Simulation summary

When As hopping along Si³⁺-O-Si⁴⁺ at a Si(110)/SiO2 interface, model A (across 4: Si-O-Si 129°) is calculated with HSE06 (VASP, on relaxed structures, fock grid: Normal, force limit: 0.015, mesh: 3), the diffusion barrier is 0.56 eV.
We ran PET-MAD (a learned potential) on the Si⁰→Si³⁺→O jump of hydrogen in Si(001)/SiO2 interface model B (entry 54: Si-Si distance 2.34 Å, Si-O-Si angle 153°) and found that its diffusion barrier is 1.20 eV.
We ran HSE06 (VASP, on relaxed structures, force limit: 0.015) on an elementary fluorine diffusion step along Ge–O–Si³⁺ at the interface between Si(110) and SiO2 (model D, total charge -1, germanium occupying a Si³⁺ position, crossing bridge 13 with a Si–O–Si bond angle of 137 degrees) and found that its diffusion barrier is 1.80 eV.
When the boron diffusion step along Si(2+)-O-Ge, where Si(4+) is replaced by Ge, at the SiO2-on-Si(001) interface with -1.2% applied strain (model B, across 21, Si-O-Si angle 150 degrees) is calculated with HSE06 (VASP, on relaxed structures, hybrid on mesh: True), the diffusion barrier is 0 eV.